DFT results

zinc-blende InAs in F-43m, vacancy on In's site, charge -3 / r²SCAN (remark: a lower structure may have been missed; this charge state may not be the stable one) / distance from the vacant site to As (the 4 nearest As): 2.26 Å